- IrSi (space group Pnma), Li on Ir's site: RPBE on r2SCAN geometries (remark: not checked against measurements) solution energy of Li relative to bulk Li and bulk Ir 0.42 eV
- bare (101̄0) face of AlN, Cl atom (in Cl3Ti; bonded to Ti) of the adsorbed product of the step TiCl4 → TiCl3* + Cl*, coverage 1.08 per nm²: HSE06 ΔSCF on r2SCAN+rVV10 geometries (remark: its lab check passed, but had no case like this; the product may have lower forms) E_B(Cl 2p3/2) (adsorbate-free surface E_vac = 0, calibrated to one experimental line) 202.94 eV